{"formula": "clean Mo(110) surface", "case": "surface Mo atom (bonded to 10 Mo, and to 2 Cl of the adsorbate; 0.1 Å above the adsorbate-free surface's top heavy atom) beside reacted SiCl2 (split into Si (on Mo) and 2 × Cl (on Mo)), surface coverage 0.89 nm⁻²", "xc": "r2SCAN ΔSCF on r2SCAN+rVV10 geometries", "remark": "its lab check passed, but had no case like this; other products may be lower", "Mo 3d5/2 core-electron binding energy (CEBE) from E_F on a scale anchored to one measured line [eV]": 227.82, "Mo 3d5/2 binding energy shift relative to the substrate peak [eV]": -0.08, "initial-state term of ΔE_B(Mo 3d5/2) relative to the substrate line [eV]": 0.14, "Mo 3d5/2 core-level shift from the substrate line (final-state part only) [eV]": -0.22}